the elementary step MoO2Br2* + B* ⟶ MoO2Br* + BBr* on B-precovered Mo(321) at 16.2 B per nm² (in-plane cell area 1.11 nm²) was studied in harmonic transition-state theory on rev-vdW-DF2 (remark: this method missed its lab check on clean surfaces' barriers; it may split as it lands; the search may have missed a lower arrangement of the layer; may be too fast, as any rise to the separated fragments isn't counted), where its log10 of the forward rate constant in s⁻¹ at 200 °C, per site at unit coverages equals 2.2, its log10 of the forward rate constant in s⁻¹ at 300 °C, per site at unit coverages equals 4.2 and its log10 of the forward rate constant in s⁻¹ at 400 °C, per site at unit coverages equals 5.6.